DFT results

According to PBEsol on HSE06 geometries, a Ba-for-Zr substitution (BaZr) in baddeleyite (zirconium dioxide) (charge -1, spin 1/2, about C1 symmetry, nucleus: Zr with 7 O at 1.99 to 2.36 Å, 2.29 Å from the atom with the most spin) (remark: this charge is never the stable one; the isotropic part is numerically unsure by about 3 MHz; the isotropic part lacks core polarization) has an isotropic ⁹¹Zr HFCC of 9.57 MHz.